Simulation summary

At the HSE06 level, the point defect Ir<sub>Hf</sub> in monoclinic HfO<sub>2</sub> (net spin 3 μB at charge +2 and 2 μB at charge +1, in a metastable form at charge +1) (remark: the spin is unsure) shows a ΔQ in the one-dimensional configuration coordinate diagram (+2/+1) of 2.27 amu^½ Å and a largest shift in atomic position between the relaxed +2 and +1 charge states of 0.18 Å.
At the HSE06 level, P on O's site in α-quartz SiO2 (P3221) (net spin 1 μB at charge 0 and 0 μB at charge -1) shows a ΔQ in the one-dimensional configuration coordinate diagram (0/-1) of 1.82 amu^½ Å and a largest shift in atomic position between the relaxed 0 and -1 charge states of 0.13 Å.